Calculated properties

1. free-standing (111) slab of monoclinic (P21/c) ZrO₂ with 5 cation layers, 4 H₂O(ads) per side per cell, cell area 49 Å²: PBEsol on r2SCAN+rVV10 geometries (remark: not checked against measurements; sensitive to the arrangement of H) magnitude of the vacuum potential step across the slab 0.00 eV
2. antipolar o-HfO₂ (011) film (Pbca, freestanding, 8 cation layers thick), top and bottom surfaces each with 3 H₂O added per 72 Å², Miller indices of the 10.0 × 5.2 × 5.0 Å cell: PBEsol on r2SCAN+rVV10 geometries (remark: not checked against measurements; sensitive to the arrangement of H) magnitude of the vacuum potential step across the slab 0.01 eV
3. antipolar o-Hf₀.₅Zr₀.₅O₂ (100) film (Pbca, freestanding, 6 cation layers thick), indices based on a 10.0 × 5.2 × 5.1 Å unit cell, layered Hf/Zr ordering, 2 adsorbed H₂O per face, 27 Å² surface cell: r2SCAN+rVV10 (remark: not checked against measurements; sensitive to the arrangement of H) magnitude of the vacuum potential step across the slab 0.00 eV, ionisation energy minus that of the adsorbate-free film (taken from the bulk valence band edge, mean of both sides) -0.50 eV